Ir on Ga's site in GaAlSb2 (space group P-4m2) (an ordered alloy) was studied in r²SCAN+rVV10 (remark: this charge state isn't settled), where its distance between Ir and its nearest neighbor Sb in the 0 charge state equals 2.55 Å, its Δr(Ir) from the lattice site, q = 0 equals 0.21 Å, its distance between Ir and its nearest neighbor Sb in the -1 charge state equals 2.55 Å and its Δr(Ir) from the lattice site, q = -1 equals 0.17 Å.
Within CCSD(T)//ωB97X-D3(BJ), e + FeBr2(CO)2 → Br + FeBr(CO)2+ + 2e (dissociative ionization, gas phase) (remark: not checked against measurements) is found to have a minimum energy thermochemically required for the reaction at 0 K of 10.59 eV.
Within DFT (r2SCAN), Cl on O's site in amorphous InGaZnO4 (cooled at 270 K/ps) (at an O site originally bonded to Zn at 1.87 Å, Zn at 1.98 Å, In at 2.08 Å, In at 2.22 Å, Fermi level at the conduction band minimum, against ½Cl2 and ½O2) (remark: a learned potential made the glass; not checked against measurements; one site in one model; includes a lasting rearrangement of the glass) is found to have a defect formation energy, q = +1 of 0.43 eV.
layer of N adatoms on the (0001) surface of Ti5Si3 with mixed Si-Ti termination (1.44 nm² cell) was studied in rev-vdW-DF2 (remark: not checked against measurements; the surface itself rearranges; a forced packing, past saturation; the program warned about an electronic state), where its average formation energy per adsorbate at a coverage of 20.1 nm⁻², relative to gas-phase N2 equals -1.40 eV.
Within HISS, C on Si's site next to a vacancy of Si in 4H-SiC (space group P63mc) (on the hexagonal site of Si and the hexagonal site of Si, net spin 1 μB at charge +1 and 0 μB at charge 0) (remark: the same atoms are lower as another defect; may be a broken-symmetry spin state; the spin is unsure; such values missed their lab check) is found to have a reorganization energy in charge state +1, from the optimized geometry of charge state 0 of 0.58 eV, a HR factor, q = +1, starting at the q = 0 geometry of 17, an accepting-mode phonon energy ħΩ for charge state +1, along the +1/0 configuration coordinate of 30 meV, a reorganization energy in charge state 0, from the optimized geometry of charge state +1 of 1.38 eV, a HR factor, q = 0, starting at the q = +1 geometry of 20 and an accepting-mode phonon energy ħΩ for charge state 0, along the +1/0 configuration coordinate of 67 meV.
a van der Waals heterostructure of monolayer HfSe2 on polar monolayer In2Te3 (α-In2Se3 structure) (2×2 on √3×√3 cells, rotated by 30°, the polar layer strained to fit, the polar layer's dipole towards HfSe2, which lies on its fourfold side) was studied in optB86b-vdW (remark: not checked against measurements; rough, as the gap is nearly or fully closed), where its step in the planar-averaged electrostatic potential, upper vacuum minus lower equals 0.395 V.
gaseous Mo(NCMe)2 (name: bis(acetonitrile)molybdenum) was studied in ωB97M-V//ωB97X-D3(BJ) (remark: not checked against measurements), where its vertical ionization potential equals 7.53 eV, its adiabatic ionization energy (rearranged cation) equals 5.11 eV, its electron affinity at the fixed neutral geometry equals 0.74 eV and its negative-ion vertical detachment energy equals 1.79 eV.
Germanium at the lanthanum position in hexagonal La2O3 (space group No. 164) (charge -3) was studied in DFT (r2SCAN) (remark: such values missed their lab check), where its O 1s initial-state CLS (binding-energy scale, perfect-crystal reference) of one atom at a distance of 2.2 Å from the defect centre equals 0.08 eV, its O 1s initial-state CLS (binding-energy scale, perfect-crystal reference) of one atom at a distance of 2.4 Å from the defect centre equals 0.41 eV, its O 1s initial-state CLS (binding-energy scale, perfect-crystal reference) of one atom at a distance of 2.7 Å from the defect centre equals -0.61 eV, its O 1s initial-state CLS (binding-energy scale, perfect-crystal reference) of one atom at a distance of 3.0 Å from the defect centre equals -0.68 eV, its O 1s initial-state CLS (binding-energy scale, perfect-crystal reference) of one atom at a distance of 3.3 Å from the defect centre equals -0.55 eV and its initial-state O 1s BE shift vs. the perfect crystal (avg. of 2 atoms, 3.4 Å from defect center) equals -0.54 eV.
Within r²SCAN on HSE06 geometries, palladium at the silicon position in beta-Si3N4 (charge +1, spin 1/2, about Cs symmetry, nucleus: N with 2 Si at 1.75 Å and 1 Pd at 1.83 Å, 1.83 Å from the atom with the most spin) (remark: in a test radical the isotropic part was over 25% off the all-electron value) is found to have a ¹⁴N isotropic hyperfine coupling constant of 10.4 MHz and a dipolar hyperfine coupling T of ¹⁴N (A∥ = A_iso + 2T) of 9.27 MHz.
Within ωB97M-V/C-PCM//B3LYP-D4, the aqueous cleavage of the Ge-Ge bond of Ge(GeH3)(OH)2-GeH3 (a cluster model of germanium) by F⁻ (4 further explicit waters, etchant at 1 mol/L, associative path) (remark: this method missed its lab check; the change with temperature is unreliable; ωB97M-V's barriers for Ge and SiGe are far above those from measured etch rates) is found to have a log10 k (Eyring, per bond, k in s⁻¹, 80 °C, 1 M etchant) of -2.8.
Within hybrid DFT (HSE06), In_Hf near the a-HfO2/a-InGaZn4O7 interface (6.0 Å into the amorphous HfO2 from interface 2, at a site bonded to 6 O) (remark: one site in one model; involves a charge at which the stack's own anions bond to each other; this method missed its lab check) is found to have an effective electron correlation energy, U_eff, of the defect in charge state 0 of -0.79 eV.
A Zn atom (in C2H5Zn; bonded to C, and to C of the surface) of the adsorbed product of the step C-H* + ZnEt2 → C-ZnEt* + C2H6 on diamond(111), with one H on each top C atom (coverage 1.14 per nm²) was studied in r²SCAN ΔSCF on r²SCAN+rVV10 geometries (remark: its lab check passed, but had no case like this; its calibration, in a metal, may not carry over; the product may have lower forms), where its Zn 2p3/2 binding energy (referenced to the vacuum level of the adsorbate-free surface, calibrated to one measured line) equals 1026.36 eV.
Within HISS, N on Si's site near the interface of nitrided SiO2 on Si(001) (4.2 Å into the Si from interface 1) (remark: one site in one model; the same calculation in HSE06 missed its lab check) is found to have a thermodynamic charge-state transition energy (+1/0) from the top of the silicon valence band of 0.05 eV and a thermodynamic charge-state transition energy (0/-1) from the top of the silicon valence band of 1.26 eV.
Within RPBE on r²SCAN geometries, a recoiling In atom in ordered In0.5Ga0.5As (CuAu-ordered zinc blende structure, bonded to 4 As, 144-atom cell at 0 K, kicked about 3° off [-1-1-1], 67° from pointing at a bonded neighbour, on a line that passes 2.1 Å from the As atom 4.3 Å ahead, one trajectory after a recoil of 9.09 eV) (remark: not checked against measurements; may be off, as a trajectory didn't conserve energy well) is found to have a max. PE over trajectory frames (perfect lattice taken as zero) of 6.19 eV.
Within rev-vdW-DF2//r²SCAN+rVV10, the reaction N-TiCl3* + NH2 → N-TiCl2(NH2)* + Cl (ligand's substitution by a radical; following N-H* + TiCl4 → N-TiCl3* + HCl; the grafted Ti is bonded to one N and two NH of the surface) on TiN(111) surface with every next-layer N site occupied by NH (0.93 nm² cell) (remark: not checked against measurements) is found to have an energy change on going from the separated reactants to the separated products of 0.61 eV.
the wet-etch step in which aqueous HF cleaves the Si-H bond on silicon (modeled as the cluster Si(SiH3)3-H) (no further explicit waters, etchant at 1 mol/L, direct path with no adduct) was studied in ωB97M-V/SMD//B3LYP-D4 (remark: this method missed its lab check), where its Gibbs free energy of association of the separated reactants into the reactant complex at 25 °C equals 16.3 kJ/mol, its activation free energy ΔG‡ for Si–H scission with Si–F bond formation and H transfer at 25 °C (referenced to infinitely separated reactants) equals 175.8 kJ/mol and its product-complex free energy at 25 °C, referenced to the free reactants equals -55.2 kJ/mol.
Within harmonic transition-state theory on optB88-vdW//rev-vdW-DF2, the reaction Rh(C2H4)2(Cp)* + O* → Rh(cyclo[CCHCHCHCH])(C2H4)2* + OH* on Rh(211) precovered with 7.9 O per nm² (1.78 nm² cell) (remark: the same calculation in rev-vdW-DF2 missed its lab check on clean surfaces' barriers; the layer rearranges into a higher form than its reference, and a lower one may exist; an adsorbate's ring lies on the surface, and has nearly left its metal; an adsorbed state may be short-lived; may be too fast, as any rise to the separated fragments isn't counted) is found to have a base-10 logarithm of the per-site forward rate constant in s⁻¹ at 200 °C and unit coverages of -0.8, a base-10 logarithm of the per-site forward rate constant in s⁻¹ at 300 °C and unit coverages of 1.6 and a base-10 logarithm of the per-site forward rate constant in s⁻¹ at 400 °C and unit coverages of 3.3.
Within PBEsol + Kubo-Greenwood, randomly placed Ag atoms on Ir sites in Ir (space group No. 225) (2.9 per 100 lattice sites, atoms at rest, averaged over directions) is found to have a ρ0 of 9.3 μΩ-cm and a ρ_res/c (c = defect concentration) of 3.2 μΩ cm per % of sites.
A surface Hf atom (bonded to 6 O, and to N of the adsorbate; 1.5 Å below the adsorbate-free surface's top heavy atom; one of 2 alike) beside intact adsorbed Mo(NtBu)2(NMe2)2 on hydroxylated m-HfO2(-111) with terminal and bridging OH coverages of 2.3 and 2.3 nm⁻² (coverage 0.57 per nm²) was studied in PBEsol ΔSCF on r²SCAN+rVV10 geometries (remark: its lab check passed, but had no case like this; its calibration, in a metal, may not carry over; less sure for a transition metal in a compound), where its Hf 4f7/2 binding energy (referenced to the vacuum level of the adsorbate-free surface, calibrated to one measured line) equals 20.91 eV.
Within r²SCAN+rVV10 on r²SCAN geometries, the recoil ejection of Ga(OH) from the surface of OH/H-terminated GaN(10-10) surface, with one OH atop every topmost Ga and one H atop every topmost N (kick along the outward normal to the group Ga(OH) as a whole, which has 3 Ga-N bonds to the surface and whose Ga lies 2.15 Å below the highest atom, 0.99 nm² cell at 0 K) (remark: not checked against measurements) is found to have an unrelaxed removal energy of neutral Ga(OH) (all atoms fixed) of 7.71 eV.
Within r²SCAN-D4//ωB97X-D3(BJ), the gas-phase dissociation Pt(MeCp)Me2(NH2) → PtMe2(NH2) + MeCp (remark: not checked against measurements) is found to have a D_0 of 2.35 eV.
A Zn atom (neighbours O at 1.92, 1.96 and 1.97 Å; H at 1.73 Å; nearest metal Zn at 2.86 Å; 1.73 Å from the defect) at interstitial H (charge -1; as H on metal; nearest metals Zn at 1.7 Å, In at 1.9 Å, Zn at 2.9 Å, Zn at 3.3 Å and Zn at 3.4 Å) in amorphous indium zinc oxide with an atomic In:Zn ratio of 1:1 was studied in DFT (r2SCAN) (remark: such values missed their lab check; a learned potential made the glass; usually not the lowest form at this charge; includes a lasting rearrangement of the glass), where its nuclear quadrupole coupling constant C_Q of ⁶⁷Zn equals 14.1 MHz and its EFG asymmetry parameter η equals 0.82.
ZnTe (space group No. 216) (in tension along [100], other stresses relaxed) was studied in DFT (r2SCAN), where its length of the most stretched Zn–Te bond at 12.5% tensile strain equals 2.702 Å, its length of the most stretched Zn–Te bond at 15% tensile strain equals 2.718 Å, its length of the most stretched Zn–Te bond at 17.5% tensile strain equals 2.736 Å, its length of the most stretched Zn–Te bond at 20% tensile strain equals 2.754 Å, its length of the most stretched Zn–Te bond at 22.5% tensile strain equals 2.774 Å and its length of the most stretched Zn–Te bond at 25% tensile strain equals 2.795 Å.
the surface reaction AlClI2* → AlClI* + I* over θ-CuAl2(101) (Al/Cu termination) was studied in RPBE//rev-vdW-DF2 (remark: this method puts whole depositions too far uphill), where its energy change of the surface reaction, each species adsorbed on its own equals -0.14 eV.
Within rev-vdW-DF2, (EtCp)Al(CH3CH(CH2)CH3)2 on Al/Ru-terminated RuAl(110) (remark: an adsorbate's ring lies on the surface, and has nearly left its metal; some starts fell apart, so it may be short-lived) is found to have a longest intra-adsorbate C-H bond length of 1.16 Å and a longest intra-adsorbate C-C bond length of 1.54 Å.
Within DFT (PBEsol), the band of the O-H stretch of hydrogen-bonded OH bonded to three Al (4 modes per cell) at the reacting site before the step O-H* + HfCl4 → O-HfCl3* + HCl on hydroxylated α-Al2O3(1-102) (4.1 terminal OH/nm², 4.1 bridging OH/nm²) (1.2 nm² cell) (remark: not checked against measurements; rough, from few k-points) is found to have an in-plane infrared intensity Ix + Iy per cell of 7800 km/mol.
Within G0W0 from r²SCAN + r²SCAN relaxation energies, boron at the phosphorus position in ordered In0.25Al0.75P (space group No. 215) (an ordered alloy) (remark: the host's gap may be too narrow; not converged with the cell's size; not checked against measurements) is found to have a (-1/-2) level relative to the valence band maximum of 1.33 eV.
The etch step (*Ge)2GeCl2 + HF(g) → (*Ge)GeCl2F + *GeH (HF breaking the Ge-Ge back bond; once the site has reacted with 1 Cl2) on Ge(100)-2×1 with the dangling bond of every dimer atom saturated by one Cl (1.28 nm² cell) was studied in HSE06-D3(BJ)//r²SCAN+rVV10 (remark: not checked against measurements; includes the strain of a crowded layer), where its initial-state adsorption energy Ead (negative for binding) equals -0.24 eV and its energy of the product state with respect to the non-interacting reactants equals -0.58 eV.
the reaction N2H4* → NH2NH* + H* on Mo(321) precovered with 10.8 F per nm² (1.11 nm² cell) was studied in optB88-vdW//rev-vdW-DF2 (remark: the same calculation in rev-vdW-DF2 missed its lab check on clean surfaces' barriers), where its reverse barrier height, Eb,rev, from products at infinite separation on the surface equals 1.17 eV and its transition-state destabilization relative to the clean surface, both energies referenced to the gas (positive = less stable) equals 0.71 eV.
Within rev-vdW-DF2, CH2OH on PF3/Ru(0001) at a precoverage of 2.9 PF3/nm² (1.02 nm² cell) (remark: this method missed its lab check on clean surfaces) is found to have a formation energy relative to CH4(g), H2O(g) and H2(g) of 0.69 eV and a shift in adsorption energy vs. the clean surface (positive if weaker) of -0.09 eV.
H_i in a-In-Ga-Zn-O (In:Ga:Zn = 2:1:2) was studied in r²SCAN + transition-state theory (remark: a learned potential made the glass; the activation energy is too high, to judge by measurements), where its sample-to-sample spread (σ) of the diffusion activation energy Ea, q = +1, over 100–400 °C equals 0.16 eV.
The reaction GaCl2* → GaCl* + Cl* (decomposition of an adsorbed fragment; the group's Cl moves to a surface Al atom that is three or more bonds from its site, and its Ga atom bonds to a surface N atom that is two bonds from its site) at two bonded surface atoms (Al-H and N-GaCl2) on otherwise clean AlN(10-10) (1.23 nm² cell) was studied in RPBE//r²SCAN+rVV10 (remark: r2SCAN+rVV10 missed its lab check on barriers; the surface rearranged as it relaxed), where its forward barrier relative to the initial state of the path equals 0.09 eV and its activation energy of the backward reaction equals 0.01 eV.